Within r²SCAN+U, triclinic RbFe<sub>2</sub>OCl<sub>5</sub> (space group P-1) is found to have a cell volume per atom of 26.9 Å3/atom.